First-principles data

Q: What does hybrid DFT (HSE06) give for Co4Sb3AsS4 in P1?
A: The average bond length from Sb to its 4 closest atoms is 2.486 Å.

Q: What does DFT (r2SCAN) give for ordered ZnGe₀.₅Si₀.₅Sb₀.₅As₁.₅ in P1, triclinic?
A: The average bond length from Sb to its 4 closest atoms is 2.592 Å.